DFT results

compound; symmetry; theory; result
SrCuRuO6; C2; r²SCAN+U; "average Bader charge of Sr 1.71 e; average Bader charge of Cu 1.33 e; average Bader charge of Ru 2.36 e; average Bader charge of O -0.90 e"
inverse Heusler NiFe₂Si; -; r2SCAN; "average Bader charge of Fe 0.17 e; average Bader charge of Ni -0.36 e; average Bader charge of Si 0.01 e"
GaBaTeO₆; P3̄1c; r2SCAN; "average Bader charge of Ba 1.71 e; average Bader charge of Ga 2.01 e; average Bader charge of Te 3.43 e; average Bader charge of O -1.19 e"
In₅CoNd; P4/mmm; r2SCAN; "average Bader charge of Nd 1.23 e; average Bader charge of Co -0.48 e; average Bader charge of In -0.15 e"
C₃H₁₁NO₇P₂Zn; P1̄; r²SCAN+rVV10; "average Bader charge of N -1.08 e; average Bader charge of H 0.29 e; average Bader charge of Zn 1.41 e; average Bader charge of C -0.17 e; average Bader charge of P 3.69 e; average Bader charge of O -1.48 e"
Ca2CoGe2; C2/m; r2SCAN; "average Bader charge of Ca 1.34 e; average Bader charge of Co -0.31 e; average Bader charge of Ge -1.19 e"
HfTl₂Br₄F₂; C2/m; r²SCAN+rVV10; "average Bader charge of Tl 0.77 e; average Bader charge of Hf 2.55 e; average Bader charge of Br -0.64 e; average Bader charge of F -0.77 e"
Pb₂LiSbTe₄; P2/m; r²SCAN+rVV10; "average Bader charge of Li 0.90 e; average Bader charge of Pb 0.74 e; average Bader charge of Sb 0.66 e; average Bader charge of Te -0.76 e"
NbTaSe₄; P6̄m2; r²SCAN+rVV10; "average Bader charge of Ta 1.64 e; average Bader charge of Nb 1.53 e; average Bader charge of Se -0.79 e"
RuRh₂Ba₃O₉; R3m; r2SCAN; "average Bader charge of Ba 1.64 e; average Bader charge of Rh 1.44 e; average Bader charge of Ru 1.98 e; average Bader charge of O -1.08 e"
Al₃CrHf₂; P6₃/mmc; r2SCAN; "average Bader charge of Hf 0.98 e; average Bader charge of Cr -0.73 e; average Bader charge of Al -0.41 e"
Zr₂BBi; P6₃/mmc; r2SCAN; "average Bader charge of Zr 1.53 e; average Bader charge of B -2.14 e; average Bader charge of Bi -0.92 e"
Ag₃Cu₂Sc₃; P6̄2m; r2SCAN; "average Bader charge of Sc 1.57 e; average Bader charge of Cu -1.15 e; average Bader charge of Ag -0.80 e"
In₄AuS₃; Pmmn; r²SCAN+rVV10; "average Bader charge of Au -0.84 e; average Bader charge of In 0.97 e; average Bader charge of S -1.01 e"
Zn₈ZrHf₃; P3m1; r2SCAN; "average Bader charge of Hf 1.07 e; average Bader charge of Zr 1.12 e; average Bader charge of Zn -0.54 e"
AgCuF3; C2/m; r²SCAN+U; "average Bader charge of Ag 0.79 e; average Bader charge of Cu 1.43 e; average Bader charge of F -0.74 e"